DFT results

DFT (r2SCAN) gives the (10-1) surface of Cu2(PO4)F (space group C2/c) (ending in O over CuO) an outer atoms move out from slab middle (O) of -0.03 Å.
r²SCAN+rVV10 gives a (110)-oriented surface of silver tin telluride Ag2SnTe3 (space group Cmc21, no. 36) (top layer AgSnTe2, then Ag2Te2) an outer atoms move out from slab middle (Ag) of -0.81 Å and an outer atoms move out from slab middle (Sn) of -0.71 Å.
r²SCAN+rVV10 predicts that a (1-11)-oriented surface of C18H20CuN4O6 (space group P-1, no. 2) (top layer H, then OH4) has an outer atoms move out from slab middle (H) of 0.53 Å.
DFT (r2SCAN) predicts that a (001)-oriented surface of thulium ruthenium boride TmRuB2 (space group Pnma, no. 62) (top layer Ru, then Tm) has an outer atoms move out from slab middle (Ru) of -0.21 Å.
DFT (r2SCAN) gives a (01-12)-oriented surface of scandium nitride Sc4N3 (space group R-3m, no. 166) (top layer a half-occupied layer of Sc, then a half-occupied layer of N, a half-occupied layer of Sc and N) an outer atoms move out from slab middle (Sc) of -0.78 Å.
DFT (r2SCAN) gives a (100)-oriented surface of AgInO(SO4) (space group C2/c, no. 15) (top layer O, then O and AgInOS) an outer atoms move out from slab middle (O) of -0.19 Å.
DFT (r2SCAN) predicts that a (110)-oriented surface of intermetallic Fe5Ga3 (space group Cmmm, no. 65) (top layer a half-occupied layer of FeGa, then FeGa and 2 Fe) has an outer atoms move out from slab middle (Ga) of -0.02 Å and an outer atoms move out from slab middle (Fe) of -0.26 Å.
DFT (r2SCAN) gives a (110)-oriented surface of K3LiP2O7 (space group C2221, no. 20) (top layer O, then Li and O) an outer atoms move out from slab middle (O) of -0.05 Å.